First-principles data

Within PBE, a neutral missing zirconium atom (site 1 of 2) in ordered Hf0.25Zr0.75O2 [P-42m] (supercell of 24 atoms) is found to have a net spin magnetisation per cell of 4 μ_B and a largest atomic spin magnetic moment of 0.577 μ_B. Within r2SCAN, zinc at the indium position in ordered In0.2Ga0.2Al0.6As [R3m] (1 of 4 replaced) (remark: doubtful: the moment doesn't fit the electron count, so bands are partly filled on this k-mesh) is found to have a net spin magnetisation per cell of 0.556 μ_B and a largest atomic spin magnetic moment of 0.057 μ_B. A neutral missing calcium atom in ordered Sr0.5Ca0.5Br2 [R-3m] (supercell of 24 atoms) was studied in PBEsol, where its net spin magnetisation per cell equals 0.000 μ_B and its largest atomic spin magnetic moment equals 0.000 μ_B. A neutral Cd vacancy in MgCdSSe [P3m1] (36-atom cell) was studied in r2SCAN+rVV10 (remark: doubtful: the moment doesn't fit the electron count, so bands are partly filled on this k-mesh), where its net spin magnetisation per cell equals 0.999 μ_B and its largest atomic spin magnetic moment equals 0.151 μ_B. Hydrogen at the oxygen position in GeSiN2O [Cc] (1 of 6 replaced) was studied in PBEsol, where its net spin magnetisation per cell equals 1 μ_B and its largest atomic spin magnetic moment equals 0.186 μ_B. Germanium at the antimony position (site 5 of 5) in BiSb5Te6 [P3m1] (20% Ge doping) was studied in PBE+D3(BJ) (remark: doubtful), where its net spin magnetisation per cell equals 0.105 μ_B and its largest atomic spin magnetic moment equals 0.013 μ_B. Phosphorus at the sulfur position (3-fold site) in a sheet of Bi2S3 (bismuth trisulfide) (8.33% P doping) was studied in PBE+D3(BJ), where its net spin magnetisation per cell equals 1 μ_B and its largest atomic spin magnetic moment equals 0.163 μ_B. Bismuth at the sulfur position (site 2 of 2) in ordered ZnS0.5Se0.5 [R3m] (1 of 8 replaced) was studied in AM05 (remark: doubtful: the moment doesn't fit the electron count, so bands are partly filled on this k-mesh), where its net spin magnetisation per cell equals 0.555 μ_B and its largest atomic spin magnetic moment equals 0.265 μ_B. Scandium at the hafnium position in 1T-hafnium disulphide (+3% (0001) epitaxial strain, dopant fraction 1/9) was studied in revPBE (remark: doubtful), where its net spin magnetisation per cell equals 0.043 μ_B and its largest atomic spin magnetic moment equals 0.003 μ_B. A neutral In vacancy in InGa3O6 [R3] (40-atom cell) was studied in PBE, where its net spin magnetisation per cell equals 3 μ_B and its largest atomic spin magnetic moment equals 0.452 μ_B. Within PBEsol, a neutral missing aluminum atom (site 3 of 4) in ordered In0.2Al0.8Sb [Cm] (supercell of 30 atoms) (remark: doubtful) is found to have a net spin magnetisation per cell of 0.214 μ_B and a largest atomic spin magnetic moment of 0.026 μ_B. Within PBE, a neutral missing antimony atom (site 3 of 3) in a sheet of ScSb3Se2Te4 (supercell of 20 atoms) (remark: doubtful: the cell, or its vacuum, may be too small for this result) is found to have a net spin magnetisation per cell of 1 μ_B and a largest atomic spin magnetic moment of 0.255 μ_B. Within PBE, titanium at the yttrium position in YAlO3 (yttrium orthoaluminate) [Imma] (1 of 8 replaced) is found to have a net spin magnetisation per cell of 1 μ_B and a largest atomic spin magnetic moment of 0.891 μ_B. A neutral missing potassium atom in ordered KTa0.5Nb0.5O3 [P4/mmm] (supercell of 40 atoms) was studied in HSE06 (remark: doubtful), where its net spin magnetisation per cell equals 1 μ_B. Germanium at the phosphorus position in SD-Li2PNO2 (1 of 6 replaced) was studied in PBEsol, where its net spin magnetisation per cell equals 1 μ_B and its largest atomic spin magnetic moment equals 0.201 μ_B. Scandium at the tungsten position in ordered W0.5Mo0.5S2 [P-6m2] (1 of 4 replaced) was studied in vdW-DF-C09 (remark: doubtful: the moment doesn't fit the electron count, so bands are partly filled on this k-mesh), where its net spin magnetisation per cell equals 1.104 μ_B and its largest atomic spin magnetic moment equals 0.203 μ_B.